{"compound": "SrFe3O13P3", "space_group": "P21/m, monoclinic", "method": "r²SCAN+U", "3d orbital population per Fe atom (occupied states)": 5.6, "barycentre of the filled part of the Fe 3d band referenced to the valence band edge E_v [eV]": -5.73, "3p orbital population per P atom (occupied states)": 1.0, "barycentre of the filled part of the P 3p band referenced to the valence band edge E_v [eV]": -5.28, "2p orbital population per O atom (occupied states)": 5.1, "barycentre of the filled part of the O 2p band referenced to the valence band edge E_v [eV]": -3.03}
{"compound": "RhRu", "space_group": "P-3m1, trigonal", "method": "r2SCAN", "intraband plasma frequency [eV]": 7.41, "square root of the mean-square Fermi velocity [×10⁵ m/s]": 5.23, "ρ·λ [×10⁻¹⁶ Ω m²]": 5.20, "lowest plasma frequency ω_p [eV]": 6.01, "maximum Drude plasma frequency [eV]": 8.02, "product of bulk resistivity and mean free path (ρ_0λ) along the optimal axis [×10⁻¹⁶ Ω m²]": 4.47}
{"compound": "C6H8Na2O11S2", "space_group": "P-1, triclinic", "method": "r²SCAN+rVV10 shifted to the HSE06 gap", "principal refractive index at 589 nm (17° from a)": 1.56, "index of refraction at 589 nm for light polarized 16° from the c-axis": 1.81, "real part of the refractive index at 589 nm with the electric field 14° off the b axis": 1.85}
{"compound": "Hf6CrSi2", "space_group": "P-62m", "method": "r2SCAN", "heat of formation [eV/atom]": -0.38}
{"compound": "PbCsBr2Cl", "space_group": "Cmcm, orthorhombic", "method": "r²SCAN+rVV10", "conduction-band effective mass along a [m_e]": 0.33, "electron effective mass along c [m_e]": 1.6, "m_e* along b [m_e]": 2.0}
{"compound": "Co5Pt", "space_group": "Cm", "method": "r²SCAN + spin-orbit coupling", "magnetocrystalline anisotropy constant [MJ/m³]": 4.05, "MAE [meV per magnetic atom]": 0.35, "magnetocrystalline anisotropy field μ₀H_A [T]": 6.4, "magnetic hardness parameter κ": 1.41, "theoretical (BH)_max [kJ/m³]": 508, "magnetization due to electron spin [T]": 1.60}
{"compound": "GeTe2F12", "space_group": "Pnnm, orthorhombic", "method": "r2SCAN", "bulk modulus B_0 [GPa]": 21}
{"compound": "Cs2VF6", "space_group": "Cmcm", "method": "r²SCAN+U", "conduction-band density-of-states effective mass [m_e]": 17, "N_C (300 K) [per cm³]": 1.7e+21, "gap to the next-higher conduction band in the same spin channel [eV]": 0.00, "separation between the spin-up and spin-down conduction band minima [eV]": 0.76, "hole DOS mass m_dh [m_e]": 19, "VB effective density of states at room temperature [per cm³]": 2.1e+21}